Ta-Be compound TaBe3 (space group #166) by r2SCAN -> percent change of axes for 1 percent of volume (a) 0.34, percent change of axes for 1 percent of volume (c) 0.33